First-principles data

Calculations on monoclinic Nb2Mg2O7 (110) (No. 12) (d_slab = 5.2 Å) with LDA yield an IP of 7.50 eV.